DFT results

r²SCAN gives orthorhombic Zr$_{3}$Sc$_{2}$Ge$_{4}$ (space group Pnma) a G of 52 GPa and a modulus of elasticity in tension of 135 GPa.

r²SCAN+U predicts that orthorhombic MoNa$_{3}$O$_{4}$ (space group Pmn2$_{1}$) (remark: without scattering by spins) has a BTE-calculated LTC along the a axis at 300 K using r2SCAN+U of 3.67 W m⁻¹ K⁻¹, a b-axis κ$_{L}$ at 300 K from the phonon BTE with r2SCAN+U of 2.64 W m⁻¹ K⁻¹, a r²SCAN+U Boltzmann transport lattice thermal conductivity κ$_{lat}$ along [001] at 300 K of 3.82 W m⁻¹ K⁻¹, a maximum directional κ$_{L}$ at 300 K from the r2SCAN+U phonon Boltzmann transport equation of 3.82 W m⁻¹ K⁻¹ and a r2SCAN+U BTE mean phonon thermal conductivity at 300 K neglecting phonon-isotope scattering of 3.40 W m⁻¹ K⁻¹.

r²SCAN, with independent particles predicts that rhombohedral Pd$_{4}$Ti$_{3}$ (space group R$\bar{3}$) has a film extinction coefficient at 365 nm of 2.66 and a 365 nm refractive index (RI) of the film of 3.43.

r²SCAN+U gives monoclinic TiCu$_{3}$O$_{4}$ (space group P2/m) an E$_{form}$ of -1.62 eV atom⁻¹.